DFT results

At the LAK level, cubic CuAu7 (Fm-3m) (remark: doubtful: it includes the strain energy of another functional's geometry) shows an E_f of 0.06 eV per atom. According to DFT-LDA, monoclinic ordered Sn0.25Ge0.75S2 (C2) (remark: doubtful: it relaxed to a cell whose proportions differ from the given one's by over 8%) has an E_f of -0.42 eV per atom.